Crystal & Space group & Case & observed & Theory & Remark & Result \\
\hline
AuCuZnAl & P4mm, No. 99 & - & - & SCAN & - & formation energy per atom -0.32 eV/atom \\
Hg3ZnSeS2Te & Cm, No. 8 & - & - & HSE & - & directional harmonic mean hole mass ⟨1/mh*⟩⁻¹ 0.155 m_e; mixing energy relative to Hg3ZnS3Te and Hg3ZnSe3Te in the R3m structure 2.490 meV/atom \\
3R-tungsten disulfide & - & +1.2% [1-100] uniaxial strain & unstrained WS2 (3R, R3m): optical gap = 2.07 eV & DD-RSH-CAM & - & computed Eg 1.59 eV \\
Sc2In2AlN5 & R3m & at 2 GPa & - & HSE & - & computed minimum direct band gap 3.467 eV \\
Mg4TaNbN6 & Cm, No. 8 & - & - & PET-OMAD-S (machine-learned potential) & - & average volume per atom 13.1 Å3/atom \\
MgCdZnO3 & P-3m1 & -3% uniaxial strain along [0001], other dimensions held & - & HSE & - & computed minimum direct band gap 2.897 eV \\
SiMoO5 & C2/c, No. 15 & - & - & GGA-PBEsol & - & formation energy per atom -2.26 eV/atom \\
KGeSb & P3m1, No. 156 & - & - & GGA-PBEsol & - & Hill shear modulus 16.47 GPa; VRH-averaged elastic modulus E 41.40 GPa; C11 63.58 GPa; C12 16.59 GPa; C13 16.44 GPa; C33 37.08 GPa \\
ScAl5N6 & P-4m2, No. 115 & biaxially strained by -1.6% in the (110) plane & - & BLYP & - & computed minimum direct band gap 2.945 eV \\
HfCu2 & P6/mmm, No. 191 & biaxially strained by +0.75% in the (0001) plane & - & SG4 & doubtful & E_strained − E_unstrained 1.357 meV/atom \\
BaTiMnP2O & Pmmm, No. 47 & - & - & r²SCAN & - & average volume per atom 18.6 Å3/atom \\
Br3F & Cmc21, No. 36 & external pressure of 6 GPa & - & HSE06+D3 & without LO-TO splitting & highest-frequency Γ mode without LO–TO splitting 443 cm⁻¹ \\